First-principles data

isolated Co adatom on Cu(100) with 25% Au in the top layer
functional: r2SCAN+rVV10
remark: not checked against measurements; the added element's arrangement is assumed
adatom migration barrier for hopping in the most favourable direction: 0.652 eV

individual zinc adatom on the surface of monolayer 1T-PtSe₂
functional: r2SCAN+rVV10
remark: this method missed its lab check on barriers
adatom migration barrier for hopping in the most favourable direction: 0.109 eV